Task: estimate the r²SCAN result for an O atom (bonded to 1 In and 2 Ga; 2.47 Å from the defect) at an O vacancy (charge +2; the missing O was bonded to 2 In and 2 Ga; nearest metals Ga at 2.3 Å, In at 2.4 Å, Ga at 2.4 Å, In at 2.4 Å and Ga at 3.3 Å) in amorphous In-Ga-O with In:Ga = 1:2 (remark: not checked against measurements; a learned potential made the glass; without the cell's charged background, about 0.2 eV higher per unit of positive charge; with the core hole its sign may differ).
Answer: initial-state O 1s core-level shift (CLS) from the mean O binding energy in the defect-free film 0.27 eV and initial-state oxygen 1s core-electron binding energy minus that of the same atom without the defect 0.32 eV